Calculated properties

Q: What does r²SCAN give for the N-O pair (interstitial N and O off-centre on a vacant Ir site) in Ir (space group Fm-3m) (108-site supercell, 2.36 Å apart, sharing no host neighbours, N beside 3 Ir, O beside 3 Ir) (remark: not checked against measurements; may include binding to the vacancy beside O; the interaction reaches far, so further shells and periodic images may matter)?
A: The binding energy of the complex (positive if association is favoured) is 0.812 eV.